Computed values

Q: What does vdW-DF-C09 give for LiNaK₂SSe (No. 25)?
A: The isotropic shear modulus μ (Hill approximation) is 14.69 GPa, the E_VRH is 37.27 GPa, the Poisson's ratio from the Hill-averaged bulk and shear moduli is 0.269, the polycrystalline longitudinal elastic wave velocity vl is 4.363 km s⁻¹ and the transverse elastic wave velocity in the polycrystal is 2.454 km s⁻¹.

Q: What does DFT-r2SCAN give for Ga₄InAs₅ (No. 160)?
A: The electron effective mass is 0.04 m0.

Task: estimate the DFT-HSE06 result for RbK3Zn2Se4 (Cm).
Answer: K–neighbour distance averaged over the 8 closest atoms 3.451 angstrom and Rb–neighbour distance averaged over the 8 closest atoms 3.494 angstrom

Q: What does DFT-HSE06 give for BaAgGa3 (I4mm)?
A: The DOS within ~0.2 eV of EF is 0.363 states/eV per atom.

Task: estimate the r2SCAN+D3(BJ) result for TaSnTiSe₆ (No. 156) ((101̄0) biaxial strain, ε∥ = +2%, ε⊥ = 0) (remark: without LO-TO splitting).
Answer: highest phonon wavenumber at q = 0 (without LO–TO splitting) 291 cm⁻¹

Q: What does DFT-r2SCAN give for PbHf₃O₈ (No. 71)?
A: The static dielectric constant κ is 23.9.

Task: estimate the SevenNet-0+D3(BJ) (machine-learned potential) result for Zn₃HgSe₂Te₂ (No. 156) (uniaxial ε_[112̄0] = +3%, ε⊥ = 0) (remark: without LO-TO splitting).
Answer: highest phonon wavenumber at q = 0 (without LO–TO splitting) 199 cm⁻¹

Task: estimate the MACE-MPA-0 (machine-learned potential) result for MgHg₂BeTe₄ (No. 82).
Answer: isotropic shear modulus μ (Hill approximation) 15.97 GPa, E_VRH 42.16 GPa, second-order elastic constant C11 51.51 GPa, second-order elastic constant C12 31.22 GPa, second-order elastic constant C13 33.09 GPa and second-order elastic constant C33 52.75 GPa

Q: What does DFT-PBEsol give for SnLaMg (No. 139)?
A: The ρλ product along [001] is 32.79 10⁻¹⁶ Ω m², the Poisson's ratio from the Hill-averaged bulk and shear moduli is 0.244, the polycrystalline longitudinal elastic wave velocity vl is 4.226 km s⁻¹, the transverse elastic wave velocity in the polycrystal is 2.460 km s⁻¹ and the Debye temperature ΘD from the average sound velocity is 267.9 K.

Q: What does SevenNet-0 (machine-learned potential) give for MoNbHf (No. 74)?
A: The average volume per atom is 19.3 A^3/atom.

Task: estimate the HSEsol result for Ga2O3 (P63/mmc).
Answer: computed Eg (direct) 3.849 eV
When Ga2O3 (β, C2/m) is measured, the smallest direct gap is 4.9 eV (ARPES).

Task: estimate the DFT-HSE06 result for TiAl3-type InPd₃ (No. 139) (biaxial ε∥ = +1%, (110) plane).
Answer: DOS within ~0.2 eV of EF 0.278 states/eV per atom, Fermi velocity averaged over the Fermi surface 9.261 10⁵ m/s, elastic strain energy 1.952 meV atom⁻¹ and average in-plane stress (tensile positive) 1.890 GPa

Q: What does DFT-HSE06 give for Al₃P₂As (No. 156) (P = 1 GPa)?
A: The computed Eg (direct) is 3.311 eV.

Task: estimate the DFT-r2SCAN result for Mo₆Ta (No. 166) (biaxial ε∥ = -1%, (0001) plane).
Answer: wavenumber of the lowest-lying optical phonon at the Brillouin zone centre (negative if imaginary) 158.0 cm⁻¹

Task: estimate the DFT-PBEsol result for In₂C₃N₆ (No. 12) (ε_[100] = +1.5%, uniaxial).
Answer: average volume per atom 11.5 A^3/atom

Q: What does DFT (LDA) give for Sn₃Co₂Mn (No. 65) (biaxial ε∥ = +2%, (100) plane)?
A: The net magnetization is 0.53 μB per atom.